{"formula": "GaSbSSe3", "sg": "P1, #1", "xc": "HSE", "electron effective mass [m_e]": 0.85}
{"formula": "Cd2SiGePSbAs2", "sg": "P1, #1", "xc": "GLLB-SC", "electron effective mass [m_e]": 0.05}
{"formula": "LiCuGa2O4", "sg": "P-6m2", "xc": "HSE", "electron effective mass [m_e]": 0.38}
{"formula": "Pb3HgSe3Te", "sg": "R3m, #160", "xc": "optB88-vdW", "electron effective mass [m_e]": 0.18}
{"formula": "Al2IClBr4", "sg": "P1, #1", "xc": "r²SCAN+D3(BJ)", "electron effective mass [m_e]": 0.87}
{"formula": "B3NP2", "sg": "Imm2", "xc": "AM05", "electron effective mass [m_e]": 0.38}
{"formula": "Sr2GeSiN4", "sg": "I-4", "xc": "optB88-vdW", "electron effective mass [m_e]": 0.34}
{"formula": "AgCdHgGaTe4", "sg": "I-4, #82", "xc": "r²SCAN", "electron effective mass [m_e]": 0.05}
{"formula": "KNaLiP", "sg": "R3m", "xc": "TASK", "electron effective mass [m_e]": 0.35}
{"formula": "PN2F5", "sg": "P1, #1", "xc": "optB86b-vdW", "remark": "doubtful", "electron effective mass [m_e]": 2.44}
{"formula": "CsGaTe2", "sg": "P42/m, #84", "xc": "GGA-PBEsol", "electron effective mass [m_e]": 0.59}
{"formula": "Pb3SnSe2S2", "sg": "C2/m, #12", "xc": "r²SCAN+rVV10", "remark": "doubtful: the gap is so narrow that the bands may be inverted", "electron effective mass [m_e]": 0.12}
{"formula": "Mg4CdO5", "sg": "C2/m, #12", "xc": "AM05", "electron effective mass [m_e]": 0.30}
{"formula": "ZnIn2HfO6", "sg": "R3, #146", "xc": "LDA", "electron effective mass [m_e]": 0.27}
{"formula": "CsInBr3", "sg": "Imm2, #44", "xc": "r²SCAN", "electron effective mass [m_e]": 1.25}
{"formula": "BaSr2ZnSi2O8", "sg": "P-3m1", "xc": "PBEsol+U+SOC", "electron effective mass [m_e]": 0.39}
{"formula": "Mg7S5SeTe", "sg": "R3m, #160", "xc": "r²SCAN", "electron effective mass [m_e]": 0.33}
{"formula": "Li2AlInSe4", "sg": "I-4, #82", "xc": "LDA", "electron effective mass [m_e]": 0.24}
{"formula": "Pt2Te2Cl3F", "sg": "P1, #1", "xc": "GAM", "electron effective mass [m_e]": 0.58}
{"formula": "AgAl3Sb2Te2", "sg": "P-4m2, #115", "xc": "GGA-PBEsol", "electron effective mass [m_e]": 0.10}
{"formula": "CdTlAs3O6", "sg": "R3", "xc": "r²SCAN", "electron effective mass [m_e]": 0.86}
{"formula": "SnGeCO6", "sg": "P312", "xc": "GGA-PBEsol", "electron effective mass [m_e]": 0.20}
{"formula": "HfHgS2", "sg": "P3m1, #156", "xc": "WC", "remark": "doubtful: the gap is so narrow that the bands may be inverted", "electron effective mass [m_e]": 0.43}
{"formula": "MgGa2O4", "sg": "Cmcm, #63", "xc": "r²SCAN", "electron effective mass [m_e]": 0.28}
{"formula": "Sb3AsN4O4", "sg": "P1", "xc": "HSE", "electron effective mass [m_e]": 0.49}
{"formula": "Ti4Ni4In2BiSb", "sg": "I-4", "xc": "GGA-PBEsol", "remark": "doubtful", "electron effective mass [m_e]": 0.72}
{"formula": "SnSi5N8", "sg": "Pm, #6", "xc": "r²SCAN", "electron effective mass [m_e]": 0.52}
{"formula": "Li6BiSb", "sg": "P4/mmm, #123", "case": "superlattice, 1/1 stacking", "xc": "r²SCAN", "electron effective mass [m_e]": 0.34}
{"formula": "RbK2I3", "sg": "P-3m1, #164", "xc": "optB88-vdW", "electron effective mass [m_e]": 0.32}
{"formula": "NaSr2AsO", "sg": "P4/mmm, #123", "xc": "rMS-RPBEl", "electron effective mass [m_e]": 0.24}
{"formula": "Bi4Se3STe2", "sg": "Pm", "xc": "LDA", "electron effective mass [m_e]": 0.13}
{"formula": "ZnTlAlS3Te", "sg": "P1", "xc": "r²SCAN+rVV10", "electron effective mass [m_e]": 0.23}